Simulation summary

## Zr2Fe3Rh (P63/mmc)
r2SCAN meta-GGA results
interband ε2 (3 eV): 18
interband ε2 (5 eV): 9.1

## Tl2VCl4 (I4/mmm)
HSE06 hybrid DFT results
calculated band gap: 3.4 eV

## SrMgInSn2 (I-4m2)
r2SCAN meta-GGA results
absorption of a small sphere in water (400 to 700 nm): 9.6 μm²/μm³
absorption of a small sphere in water (700 to 1350 nm): 4.9 μm²/μm³

## FeWO3F2 (Cmcm)
r2SCAN+U results
electrons per atom (filled shells, Fe 3d): 6.1
band centre from the valence band top (filled shells, Fe 3d): -3.13 eV
electrons per atom (filled shells, W 5d): 2.9
band centre from the valence band top (filled shells, W 5d): -5.88 eV
electrons per atom (filled shells, O 2p): 4.8
band centre from the valence band top (filled shells, O 2p): -4.19 eV

## LiMn2GeO6 (P1)
HSE06 hybrid DFT results
calculated band gap: 2.0 eV

## ErCu2Si2 (I4/mmm)
r2SCAN meta-GGA results
field gradient Vzz (Cu): -1.31 ×10²¹ V/m²
field gradient's asymmetry (Cu): 0.00
quadrupole coupling size (Cu): 6.95 MHz
highest NQR line (Cu): 3.48 MHz
field gradient Vzz (Si): 0.98 ×10²¹ V/m²
field gradient's asymmetry (Si): 0.00

## C16H14Cu2I2S2 (P-1)
r2SCAN+rVV10 results
electrons per atom (filled shells, I 5p): 5.5
band centre from the valence band top (filled shells, I 5p): -2.70 eV

## YMnInS3 (Pnma)
r2SCAN meta-GGA results
energy above hull: 84 meV/atom
cohesive energy: 4.51 eV/atom
density: 4.33 g/cm³

## SrV2TeO8 (C2/m)
HSE06 hybrid DFT results
calculated least direct gap: 2.94 eV
calculated band gap with spin-orbit coupling: 2.54 eV
calculated least direct gap with spin-orbit coupling: 2.89 eV

## Ca2NiIr4Ge3 (P-4m2)
r2SCAN meta-GGA results
elastic constant (C11): 217 GPa
elastic constant (C12): 103 GPa
elastic constant (C13): 135 GPa
elastic constant (C33): 226 GPa
elastic constant (C44): 50.6 GPa
elastic constant (C66): 67.8 GPa

## MgNiMnO(PO4)2 (Pnma)
r2SCAN+U results
hole mass (along b): 4.8 m_e
hole mass (along a): 34 m_e

## C9H6N6 (P-1)
r2SCAN+rVV10 results
elastic constant (C45): 4.6 GPa
elastic constant (C46): -1.2 GPa
elastic constant (C56): -2.0 GPa